First-principles data

At the r²SCAN+rVV10 level, CrCoCs2S4 (space group Fddd) shows an electrons per atom (filled shells, S 3p) of 4.8 and a band centre from the valence band top (filled shells, S 3p) of -3.38 eV.

At the r²SCAN+rVV10 level, aminosuccinic acid (C4H7NO4) (space group P21) shows an electrons per atom (filled shells, N 2p) of 4.0 and a band centre from the valence band top (filled shells, N 2p) of -6.82 eV.

At the r²SCAN+U level, Ni2CsF6 (space group Fd-3m) shows an electrons per atom (filled shells, Cs 5p) of 6.0, a band centre from the Fermi level (filled shells, Cs 5p) of -5.77 eV, an electrons per atom (filled shells, Ni 3d) of 8.0, a band centre from the Fermi level (filled shells, Ni 3d) of -2.65 eV, an electrons per atom (filled shells, F 2p) of 5.7 and a band centre from the Fermi level (filled shells, F 2p) of -3.30 eV.

According to r2SCAN, Ca3GeS4 (space group Pmm2) has an electrons per atom (filled shells, Ge 4s) of 1.9, a band centre from the valence band top (filled shells, Ge 4s) of -6.51 eV, an electrons per atom (filled shells, Ge 4p) of 1.8, an electrons per atom (filled shells, S 3p) of 5.2 and a band centre from the valence band top (filled shells, S 3p) of -2.53 eV.